Computed values

compound & system & functional & remark & result \\
\hline
amorphous Si3N4 with 4.3 NH2 and 4.3 NH per nm², carrying the product of Mo(PhEt)2 → Mo(PhEt)* + PhEt & H2 adsorbed, 1.16 nm² cell, gas at 10 Pa & transition-state theory on HSE06-D3(BJ)//r2SCAN+rVV10 & not checked against measurements; one patch of a glass that a learned potential made; the precursor's own reaction is doubtful; the slab has a lower form & lg θeq for molecular adsorption at 250 °C, with no reactions considered -7.5 \\
amorphous HfO2 with 6.7 OH per nm² & tetrakis(tert-butoxo)hafnium adsorbed on a full inhibitor layer of ethanol (bound by EtOH + OH* → C2H5O* + H2O; 5.9 per nm²), 1.19 nm² cell, gas at 10 Pa & transition-state theory on ωB97M-V//r2SCAN+rVV10 & not checked against measurements; crowded by its periodic images; one patch of a glass that a learned potential made; with estimated vibrations & lg θeq for molecular adsorption at 250 °C, with no reactions considered -6.9 \\
amorphous TiO2 with 4.1×10¹⁴ OH/cm² & HfCl4 adsorbed on a full inhibitor layer of acetylacetone (enol) (bound by Hacac + OH* → C5H7O2* + H2O; 2.0 per nm²), 1.46 nm² cell, gas at 10 Pa & transition-state theory on ωB97M-V//r2SCAN+rVV10 & not checked against measurements; one patch of a glass that a learned potential made; with estimated vibrations & lg θeq for molecular adsorption at 250 °C, with no reactions considered 0.0 \\
clean Ru(0001) & HfCl4 adsorbed on a full inhibitor layer of N,N-dimethylaniline (bound by PhNMe2 → C8H10N* + ½ H2; 1.9 per nm²), less one molecule per cell,, 1.57 nm² cell, gas at 10 Pa & transition-state theory on r2SCAN+rVV10 & not checked against measurements; with estimated vibrations & lg θeq for molecular adsorption at 250 °C, with no reactions considered 0.0 \\
pristine TiN(100) & bis(ethylcyclopentadienyl)ruthenium adsorbed on a full inhibitor layer of butylamine (bound by BuNH2 → C4H10N* + ½ H2; 5.6 per nm²), 1.78 nm² cell, gas at 10 Pa & transition-state theory on optB88-vdW//r2SCAN+rVV10 & not checked against measurements; its electronic state is in doubt; with estimated vibrations & lg θeq for molecular adsorption at 250 °C, with no reactions considered -9.0 \\
clean Mo(110) & tricarbonyl(trimethylenemethane)ruthenium adsorbed on a full inhibitor layer of 3-hexyne (bound by hexyne → C6H9* + ½ H2; 3.3 per nm²), less one molecule per cell,, 1.54 nm² cell, gas at 10 Pa & transition-state theory on r2SCAN+rVV10 & not checked against measurements; with estimated vibrations & lg θeq for molecular adsorption at 250 °C, with no reactions considered 0.0 \\
hydroxylated monoclinic ZrO2 (-111) surface with a bridging OH density of 4.5 nm⁻² & MoO2Cl2 adsorbed on a full inhibitor layer of butanal (bound by butanal + H* → C4H9O*; 3.0 per nm²), 1.33 nm² cell, gas at 10 Pa & transition-state theory on r2SCAN+rVV10 & not checked against measurements; it binds more strongly between the inhibitors; rates may be too high at low temperature; with estimated vibrations & lg θeq for molecular adsorption at 400 °C, with no reactions considered -3.8 \\
methylated a-SiO2 (SiOCH model) with 2.8 Si-CH3 and 1.4 OH per nm² & tetrakis(dimethylamido)hafnium adsorbed on a full inhibitor layer of acetic acid (bound by AcOH + OH* → C2H3O2* + H2O; 0.7 per nm²), 1.45 nm² cell, gas at 10 Pa & transition-state theory on optB88-vdW//r2SCAN+rVV10 & not checked against measurements; one patch of a glass that a learned potential made; the slab may have a lower form; with estimated vibrations & lg θeq for molecular adsorption at 250 °C, with no reactions considered -5.6 \\
amorphous Al2O3 with 7.2×10¹⁴ OH/cm² & (diethylamino)trimethylsilane adsorbed, 1.11 nm² cell, gas at 10 Pa & transition-state theory on HSE06-D3(BJ)//r2SCAN+rVV10 & not checked against measurements; one patch of a glass that a learned potential made; the slab has a lower form & lg θeq for molecular adsorption at 250 °C, with no reactions considered -4.1 \\
clean W(110) & tetrakis(dimethylamido)zirconium adsorbed on a full inhibitor layer of (dimethylamino)trimethylsilane (bound by SiMe3(NMe2) → SiC5H14N* + ½ H2; 2.0 per nm²), less one molecule per cell,, 1.48 nm² cell, gas at 10 Pa & transition-state theory on r2SCAN+rVV10 & not checked against measurements; with estimated vibrations & lg θeq for molecular adsorption at 250 °C, with no reactions considered 0.0 \\
amorphous Ta2O5 with 4.7×10¹⁴ OH/cm² & tricarbonyl(trimethylenemethane)ruthenium adsorbed on a full inhibitor layer of bis(dimethylamino)dimethylsilane (bound by SiMe2(NMe2)2 + H* → SiC4H12N* + C2H7N; 3.1 per nm²), less one molecule per cell,, 1.27 nm² cell, gas at 10 Pa & transition-state theory on HSE06-D3(BJ)//r2SCAN+rVV10 & not checked against measurements; one patch of a glass that a learned potential made; the slab has a lower form; with estimated vibrations & lg θeq for molecular adsorption at 250 °C, with no reactions considered -9.1 \\
bare Cu(111) & bis(ethylcyclopentadienyl)ruthenium adsorbed on a full inhibitor layer of trichloro(propyl)silane (bound by Si(nPr)Cl3 → SiC3H7Cl2* + Cl*; 2.0 per nm²), 1.48 nm² cell, gas at 10 Pa & transition-state theory on rev-vdW-DF2//r2SCAN+rVV10 & not checked against measurements; with estimated vibrations & lg θeq for molecular adsorption at 250 °C, with no reactions considered -7.6 \\